At the PW91 level, TaBiPb2O6 in P4/mmm (remark: doubtful: it includes the strain energy of another functional's geometry) shows a ΔEf of -1.55 eV per atom.